Simulation summary

compound  space group  theory  computed E<sub>gap</sub> [eV]
Ti<sub>5</sub>NbRu<sub>6</sub>  Immm, orthorhombic  HSE06 hybrid DFT  0.00